First-principles data

Mn3Al4Si3 (space group P4/nmm) by r2SCAN → average volume per atom 12.4 Å^3/atom
NaNi2GaO6 (space group Pmm2) by r2SCAN+U+rVV10 → average volume per atom 11.4 Å^3/atom
YCo4B4 (space group P42/n) by r2SCAN → average volume per atom 10.0 Å^3/atom
LiAgIn2S4 (space group I-4) by r2SCAN → average volume per atom 23.7 Å^3/atom
MgZn2Al2Te6 (space group C2) by r2SCAN+rVV10 → average volume per atom 30.6 Å^3/atom
AgScTe2 (space group P3m1) by r2SCAN+rVV10 → average volume per atom 28.9 Å^3/atom
K6Tl3Hg10VS20 (space group C2) by r2SCAN → average volume per atom 28.0 Å^3/atom
Zr15WO9N16 (space group R3) by r2SCAN → average volume per atom 12.7 Å^3/atom
(CO2)(TeF6) (space group Cmmm) by r2SCAN+rVV10 → average volume per atom 13.9 Å^3/atom
Ba2CaCu2Si2 (space group P-3m1) by r2SCAN+rVV10 → average volume per atom 28.4 Å^3/atom
K3TlSnO2F4 (space group Aea2) by r2SCAN+rVV10 → average volume per atom 17.4 Å^3/atom
LiAc2NbO6 (space group P21/c) by r2SCAN → average volume per atom 13.4 Å^3/atom